{"formula": "cubic gallium phosphide", "case": "S atom occupying a P lattice site complexed with a S atom occupying a P lattice site, charge +1, spin 1/2, about C2v symmetry, nucleus: S with 4 Ga at 2.38 to 2.53 Å, part of the defect, 2.53 Å from the atom with the most spin, mean of 2 alike", "xc": "PBEsol on HSE06 geometries", "remark": "this charge is never the stable one; the isotropic part lacks core polarization", "isotropic ³³S hyperfine constant [MHz]": 103, "b(³³S) [A∥ = a + 2b] [MHz]": 4.94}
{"formula": "rock-salt magnesium oxide", "case": "S atom occupying an O lattice site, charge +1, spin 1/2, about D2h symmetry, nucleus: S with 6 Mg at 2.31 to 2.33 Å, part of the defect and with the most spin", "xc": "DD-PBE0 on HSE06 geometries", "remark": "the isotropic part lacks core polarization", "isotropic ³³S hyperfine constant [MHz]": 4.54, "b(³³S) [A∥ = a + 2b] [MHz]": 60.4}
{"formula": "monoclinic hafnium oxide", "case": "S atom occupying an O lattice site complexed with a La atom occupying a Hf lattice site, charge 0, spin 1/2, on the O site with 3 Hf at a mean 2.08 Å, about C1 symmetry, nucleus: S with 2 O at 2.32 to 2.55 Å, 3 Hf at 2.45 to 2.74 Å and 1 La at 2.94 Å, part of the defect and with the most spin", "xc": "DD-PBE0 on HSE06 geometries", "remark": "this charge is never the stable one; the isotropic part lacks core polarization", "isotropic ³³S hyperfine constant [MHz]": 32.2, "b(³³S) [A∥ = a + 2b] [MHz]": 57.9}
{"formula": "wurtzite zinc oxide", "case": "missing O atom complexed with a S atom occupying an O lattice site, charge +1, spin 1/2, about Cs symmetry, nucleus: S with 4 Zn at 2.24 to 2.30 Å, part of the defect, 2.24 Å from the atom with the most spin", "xc": "PBEsol on HSE06 geometries", "remark": "this charge is never the stable one; the isotropic part lacks core polarization", "isotropic ³³S hyperfine constant [MHz]": 15.2, "b(³³S) [A∥ = a + 2b] [MHz]": 4.58}
{"formula": "wurtzite aluminum nitride", "case": "S atom occupying a N lattice site complexed with an O atom occupying a N lattice site, charge +1, spin 1/2, about C1 symmetry, nucleus: S with 4 Al at 2.21 to 2.28 Å, part of the defect, 2.28 Å from the atom with the most spin", "xc": "r2SCAN on HSE06 geometries", "remark": "this charge is never the stable one; the isotropic part lacks core polarization", "isotropic ³³S hyperfine constant [MHz]": -1.02, "b(³³S) [A∥ = a + 2b] [MHz]": 0.04}
{"formula": "zinc-blende GaAs", "sg": "F-43m", "case": "N on As's site next to S on As's site, charge 0, spin 1/2, about Cs symmetry, nucleus: S with 4 Ga at 2.42 to 2.72 Å, part of the defect, 2.72 Å from the atom with the most spin", "xc": "HSE06 hybrid DFT", "remark": "this charge is never the stable one; probably depends on the cell's size; the isotropic part lacks core polarization", "isotropic ³³S hyperfine constant [MHz]": 74.4, "b(³³S) [A∥ = a + 2b] [MHz]": 2.62}
{"formula": "diamond (carbon)", "case": "substitutional S atom complexed with a substitutional O atom, charge +1, spin 1/2, about Cs symmetry, nucleus: S with 3 C at 1.68 to 1.72 Å, part of the defect, 2.71 Å from the atom with the most spin", "xc": "r2SCAN on HSE06 geometries", "remark": "the isotropic part lacks core polarization", "isotropic ³³S hyperfine constant [MHz]": 28.2, "b(³³S) [A∥ = a + 2b] [MHz]": 2.19}